Computed values

LDA predicts that neutral V_K (site 1 of 3) in K3BiO4 (P-1, triclinic) (32-atom cell, from the pure elements) (remark: doubtful: it includes the strain energy of another functional's geometry) has an E_f of 4.60 eV.

r2SCAN gives neutral C_i in Y2Sc2Ge2N (I4/mmm, tetragonal) (35-atom cell, from the pure elements) an E_f of 0.90 eV.

PET-OMAD-S (machine-learned potential) gives neutral V_Ti (site 1 of 4) in Ti5Mo3C2N2 (C2, monoclinic) (36-atom cell, from the pure elements) an E_f of 3.80 eV.

PBEsol predicts that neutral V_Au (next to 6 Au, 4 Ni and 4 Zn) in NiAu4Zn3 (P4/mmm, tetragonal) (32-atom cell, from the pure elements) has an E_f of 1.14 eV.

r2SCAN predicts that a neutral Se vacancy in Fe2Te3Se (Pm) (24-atom cell, from the pure elements) has an E_f of 3.24 eV.

r2SCAN gives neutral N_i in Au12CuIn3 (Amm2, orthorhombic) (32-atom cell, from the pure elements) an E_f of 2.92 eV.

HSE06 predicts that neutral V_O (site 2 of 2) in Cs4O5At (I4, tetragonal) (30-atom cell, from the pure elements) (remark: doubtful: it includes the strain energy of another functional's geometry) has an E_f of -0.05 eV.

PBEsol predicts that a neutral Sn vacancy (site 1 of 2) in CrSn4Se8 (R-3m) (26-atom cell, from the pure elements) has an E_f of 0.35 eV.

r2SCAN gives neutral V_Sc in MgSc2InN (P4/mmm, tetragonal) (30-atom cell, from the pure elements) an E_f of 3.33 eV.

r2SCAN gives a neutral Rb interstitial in Rb3PtO4 (I4/mmm) (32-atom cell, from the pure elements) an E_f of 0.15 eV.

MS1 gives neutral B_i in Sb2Se (P-3m1, trigonal) (36-atom cell, Sb-rich) (remark: doubtful: it includes the strain energy of another functional's geometry) an E_f of 2.29 eV.

optB86b-vdW gives neutral He_i in Ti2AgAl3 (R-3m, rhombohedral) (24-atom cell, from the pure elements) (remark: doubtful: it includes the strain energy of another functional's geometry) an E_f of 2.58 eV.

PBEsol predicts that a neutral Cu interstitial in LiBH4 (Ama2) (48-atom cell, from the pure elements) has an E_f of 2.81 eV.

r2SCAN gives a neutral Ru vacancy in Ba2RuH6 (Fm-3m) (36-atom cell, from the pure elements) an E_f of 6.29 eV.

MS1 gives neutral Ne_i in Y3Si4 (Cmcm, orthorhombic) (28-atom cell, Si-rich) (remark: doubtful: it includes the strain energy of another functional's geometry) an E_f of 3.58 eV.

r2SCAN gives a neutral La interstitial in La9ScSn2 (P4/mmm) (24-atom cell, from the pure elements) an E_f of 1.23 eV.

MACE-MPA-0+D3(BJ) (machine-learned potential) predicts that neutral As_i in Ga6P2As3Sb (Pmm2, orthorhombic) (24-atom cell, from the pure elements) has an E_f of 2.30 eV.

LDA predicts that a neutral Cs vacancy in Cs2TlCl5 (I4mm) (32-atom cell, from the pure elements) (remark: doubtful: it includes the strain energy of another functional's geometry) has an E_f of 5.72 eV.

PBEsol gives a neutral S-on-Se antisite (site 2 of 2) in Cd5S2Se3 (C2) (40-atom cell, from the pure elements) an E_f of -0.13 eV.

PET-OMat-S (machine-learned potential) predicts that neutral Ag_Ni (site 3 of 4) in Ni4AuAgIn6 (P2/m, monoclinic) (36-atom cell, from the pure elements) has an E_f of 0.62 eV.

PET-OMAD-S (machine-learned potential) gives a neutral Te vacancy (site 3 of 4) in Zr2TaNbTe8 (P-3m1) (36-atom cell, from the pure elements) (remark: doubtful: it includes the strain energy of another functional's geometry) an E_f of 2.30 eV.

PBEsol gives a neutral Al-on-Sc antisite in Sc3Co2Al4 (P-6) (27-atom cell, from the pure elements) an E_f of 0.79 eV.

r2SCAN predicts that neutral Ni_Cu (next to 11 Cu and 1 Ni) in CoNi2Cu5 (Pm, monoclinic) (32-atom cell, from the pure elements) has an E_f of 0.14 eV.

PBEsol predicts that neutral Ni_Li in LiNiF3 (R-3, rhombohedral) (40-atom cell, from the pure elements) has an E_f of 5.21 eV.